Simulation summary

Formula & System & Functional & Remark & Result \\
\hline
M-phase (P21/c) HfO$_2$ (100) film with 2 layers of metal ions and vacuum on both sides & clean slab & PBEsol on r2SCAN+rVV10 geometries & not checked against measurements & surface energy (mean of both faces) 1.68 J m⁻²; excess energy over the monoclinic bulk crystal (space group P21/c) 1426.4 meV per cation; abs(E$_{vac}$(top face) − E$_{vac}$(bottom face)) 0.00 eV \\
cubic AlN (110) slab model (rock salt, Fm-3m, 7 cation layers, no substrate) & clean slab & LDA on r2SCAN+rVV10 geometries & not checked against measurements & surface energy (mean of both faces) 3.61 J m⁻²; total energy with respect to the bulk wurtzite structure (space group P63mc) 926.7 meV per cation; energy of the crystal that it was cut from relative to the bulk wurtzite (P63mc) phase 188.1 meV per cation; abs(E$_{vac}$(top face) − E$_{vac}$(bottom face)) 0.02 eV \\
a free-standing (-111) film of 5 cation layers cut from monoclinic (P21/c) ZrO2 & 1×2 cell, bare & one-shot HSE06 on r2SCAN+rVV10 orbitals and geometries & not checked against measurements & surface energy (mean of both faces) 1.04 J m⁻²; excess energy over the monoclinic bulk crystal (space group P21/c) 288.9 meV per cation \\
freestanding (110)-oriented Hf$_{0.5}$Zr$_{0.5}$O$_2$ thin film 8 cation layers thick, cut from the ferroelectric orthorhombic Pca2_1 phase & each surface takes up 3 O as peroxide per 37 Å² cell, polar direction c, Hf and Zr ordered in alternate layers & r2SCAN on r2SCAN+rVV10 geometries & not checked against measurements & surface energy (mean of both faces, relative to the crystal and free O2 at 0 K) 2.38 J m⁻²; E$_{form}$ from bulk monoclinic P21/c and free molecular O$_2$ at 0 K 738.6 meV per cation; bulk energy of the parent phase with respect to monoclinic P21/c bulk 55.3 meV per cation; ΔE$_{rxn}$ for bare film + O$_2$ → surface peroxide, per O added (negative if exothermic) 0.503 eV; abs(E$_{vac}$(top face) − E$_{vac}$(bottom face)) 0.41 eV \\